| compound | space group | system | functional | remark | length increase ΔL perpendicular to the sheet [Å] |
|---|---|---|---|---|---|
| Ir | Fm-3m | cleavage through a sheet of interstitial H in the (111) plane, 15.63 H per nm² or 1 per primitive cell of the plane, neutral cell, cut between atomic planes 2.22 Å apart, with H in the crystal before cleaving | r2SCAN | estimated from the stress that remains | 0.32 |